{"compound": "Fe₂CrCSn", "space_group": "P4/mmm, no. 123", "system": "-3% uniaxial strain along [001]", "method": "PET-OMat-S (machine-learned potential)", "remark": "without LO-TO splitting", "highest Γ-point phonon frequency [cm-1]": 728}
{"compound": "CaMg5As4", "space_group": "P-3m1", "method": "PET-MAD-S 1.6 (machine-learned potential)", "remark": "without LO-TO splitting", "highest Γ-point phonon frequency [cm-1]": 289}
{"compound": "hexagonal Mn₃Ge", "system": "+2.4% biaxial strain in the (0001) plane", "method": "DFT-PBEsol", "remark": "without LO-TO splitting", "highest Γ-point phonon frequency [cm-1]": 314}
{"compound": "Al₂PAs", "space_group": "P3m1, no. 156", "method": "DFT-PBEsol", "remark": "without LO-TO splitting", "highest Γ-point phonon frequency [cm-1]": 413}